Crystal, Case, Functional, Remark, "Energy of reaction per H for incorporation of H from H2 gas into the vacancy, q = 0 before and +1 after filling, EF at CBM (negative = exothermic) [eV]", "Energy of reaction per H for incorporation of H from H2 gas into the vacancy, q = +2 before and +1 after filling, EF at CBM (negative = exothermic) [eV]"
an O vacancy holding one H in amorphous InGaZnO4 (cooled at 270 K/ps), mean over 4 sites with 1 In + 1 Ga + 2 Zn around the site, HSE06, a learned potential made the glass; not checked against measurements, -0.53, -0.78